Simulation summary

## ScYS₃ (space group Pnma, No. 62), temperature: 600 K
r2SCAN results
lattice thermal conductivity within one 100 nm grain (a): 1.2 W/(m K)
lattice thermal conductivity within one 100 nm grain (b): 1.2 W/(m K)
lattice thermal conductivity within one 100 nm grain (c): 1.1 W/(m K)

## Sr₂PN₃ (space group Cmce, No. 64), temperature: 300 K
r2SCAN results
lattice thermal conductivity within one 100 nm grain (a): 5.2 W/(m K)
lattice thermal conductivity within one 100 nm grain (b): 2.8 W/(m K)
lattice thermal conductivity within one 100 nm grain (c): 3.6 W/(m K)

## LaNiO2 (space group P4/mmm), at 300 K
r2SCAN+U results
lattice thermal conductivity within one 100 nm grain (a): 5.7 W/(m K)
lattice thermal conductivity within one 100 nm grain (b): 5.7 W/(m K)
lattice thermal conductivity within one 100 nm grain (c): 5.1 W/(m K)

## CuMgSe₂O₆ (space group C2/m, No. 12), temperature: 300 K
r2SCAN results
lattice thermal conductivity within one 100 nm grain (a): 3.6 W/(m K)
lattice thermal conductivity within one 100 nm grain (b): 8.2 W/(m K)
lattice thermal conductivity within one 100 nm grain (c): 5.2 W/(m K)

## AgYSrTe₃ (space group Pnma, No. 62), temperature: 300 K
r2SCAN+rVV10 results
lattice thermal conductivity within one 100 nm grain (a): 0.53 W/(m K)
lattice thermal conductivity within one 100 nm grain (b): 1.4 W/(m K)
lattice thermal conductivity within one 100 nm grain (c): 0.61 W/(m K)

## CoSi3P3 (space group P21), at 300 K
r2SCAN results
lattice thermal conductivity within one 100 nm grain (a): 14 W/(m K)
lattice thermal conductivity within one 100 nm grain (b): 14 W/(m K)
lattice thermal conductivity within one 100 nm grain (c): 11 W/(m K)

## ordered Mg₀.₅Cd₀.₅O (space group R3̄m, No. 166), temperature: 300 K
r2SCAN results
lattice thermal conductivity within one 100 nm grain (a): 7.1 W/(m K)
lattice thermal conductivity within one 100 nm grain (b): 7.1 W/(m K)
lattice thermal conductivity within one 100 nm grain (c): 4.8 W/(m K)

## GaCuGeTe₄ (space group I4̄, No. 82), temperature: 600 K
r2SCAN+rVV10 results
lattice thermal conductivity within one 100 nm grain (a): 1.7 W/(m K)
lattice thermal conductivity within one 100 nm grain (b): 1.7 W/(m K)
lattice thermal conductivity within one 100 nm grain (c): 1.5 W/(m K)